{"formula": "Ni₃Rh₃Ga₂", "sg": "Pmmm, orthorhombic", "xc": "r²SCAN", "E_form [eV/atom]": -0.3}